DFT results

Crystal & Space group & Case & Theory & Result \\
\hline
tetragonal Cu$_{4}$La$_{5}$Zn (101) & P4/mmm & 7.1-Å-thick slab & HSE06 hybrid DFT & work function φ 3.16 eV \\
tetragonal Mo$_{2}$RhTa$_{3}$ (110) & P4/mmm & 9.1-Å-thick slab & r2SCAN meta-GGA & work function φ 4.70 eV \\
hexagonal C$_{2}$Fe$_{3}$Ho & P6/mmm & - & r2SCAN meta-GGA & magnetic moment per atom 1.13 Bohr magnetons per atom \\
tetragonal FeNi (101) & I4$_{1}$/amd & 12.5-Å-thick slab & BEEF-vdW & work function φ 4.65 eV \\